{"formula": "ordered Ge0.5Si0.5C", "sg": "P-4m2", "case": "ε_[001] = -1%, uniaxial", "xc": "GGA-PBEsol", "mean electron effective mass [m_e]": 0.30}
{"formula": "zincblende gallium phosphide", "case": "(001)-plane biaxial strain: -1.2%", "xc": "PBE+D3(BJ)", "mean electron effective mass [m_e]": 0.31, "measured": "unstrained GaP (F-43m): electron mass = 0.34 m_e (300 K, optical)"}